Simulation summary

Compound & System & Functional & Remark & Binding energy of the Rh 3d5/2 photoemission line (zero at the Fermi level, calibrated using one measured line) [eV] & ΔE$_{B}$(Rh 3d5/2) relative to the substrate line [eV] \\
\hline
clean Rh(111) surface & surface Rh atom (bonded to 9 Rh, and to C of the adsorbate; 0.1 Å above the adsorbate-free surface's top heavy atom; one of 2 alike) beside the adsorbed product of the step Cu(acac)2 → Cu(acac)* + acac*, adsorption density 1.01 nm⁻² & PBEsol ΔSCF on r2SCAN+rVV10 geometries & its lab check passed, but had no case like this; the product may have lower forms & 306.95 & -0.27 \\